With r2SCAN meta-GGA, we obtain for a (100)-oriented surface of austenitic Ni2FeGa (terminated by a half-occupied layer of FeGa, with 2 Ni beneath) a vacuum work function of 4.07 eV.
With r2SCAN meta-GGA, we obtain for a (110)-oriented surface of tetragonal Ca-Pd-In compound Ca5Pd2In (I4/mcm) (terminated by 2 Ca, with Ca2In2 beneath) a vacuum work function of 2.97 eV.
With r2SCAN meta-GGA, we obtain for a (001)-oriented surface of monoclinic ZrTi4N (zirconium titanium nitride) (C2/c) (Ti-terminated, with Ti and N beneath) a vacuum work function of 3.08 eV.
With r2SCAN meta-GGA, we obtain for a (010)-oriented surface of orthorhombic Mo2Ir3B5 (molybdenum iridium boride) (Imm2) (IrB-terminated, with Ir beneath) a vacuum work function of 4.78 eV.
Calculations on a (001)-oriented surface of orthorhombic NbCrP (niobium chromium phosphide) (Pnma) (Cr-terminated, with P beneath) with r2SCAN meta-GGA yield a vacuum work function of 4.19 eV.
Calculations on the (001) surface of CaFe2Si2 (I4/mmm) (ending in half a plane of Ca over Si) with r2SCAN meta-GGA yield a vacuum work function of 2.16 eV.
With r2SCAN+rVV10, we obtain for a (001)-oriented surface of orthorhombic Y6PdTe2 (yttrium palladium telluride) (Pnma) (Te-terminated, with Y and Y beneath) a vacuum work function of 3.27 eV.
With r2SCAN meta-GGA, we obtain for the (100) surface of Zr2Si (I4/mcm) (ending in Zr over Si) a vacuum work function of 2.72 eV.
With r2SCAN meta-GGA, we obtain for a (10-14)-oriented surface of rhombohedral Ba3Mn2IrO9 (barium manganese iridium oxide) (R-3m) (Mn2O2-terminated, with 2 O beneath) a vacuum work function of 4.38 eV.
Calculations on a (100)-oriented surface of cubic La21Mn8C12Sb7 (Fm-3m) (terminated by 2 C, with 4 La beneath) with r2SCAN meta-GGA yield a vacuum work function of 2.84 eV.
Calculations on a (100)-oriented surface of tetragonal Nb5Cu4Si4 (niobium copper silicide) (I4/m) (Si-terminated, with Cu beneath) with r2SCAN meta-GGA yield a vacuum work function of 4.50 eV.
With r2SCAN meta-GGA, we obtain for a (116)-oriented surface of tetragonal BaCu2Sb2 (barium copper antimonide) (I4/mmm) (CuSb2-terminated, with Ba3Cu4Sb2 beneath) a vacuum work function of 3.75 eV.
With r2SCAN meta-GGA, we obtain for a (10-11)-oriented surface of hexagonal Zr-Be compound ZrBe5 (P6/mmm) (terminated by a half-occupied layer of Be, with ZrBe2 beneath) a vacuum work function of 4.18 eV.
With r2SCAN meta-GGA, we obtain for the (110) surface of Pd21Ge8 (I41/a) (ending in 2 Pd over Pd) a vacuum work function of 4.68 eV.
Calculations on the (001) surface of Mg2ZnIn (P4/mmm) (ending in half a plane of In over Mg) with r2SCAN meta-GGA yield a vacuum work function of 4.14 eV.
With r2SCAN meta-GGA, we obtain for a (011)-oriented surface of orthorhombic Y3Mg2Ir2PtZn (Amm2) (Zn-terminated, with Ir beneath) a vacuum work function of 3.96 eV.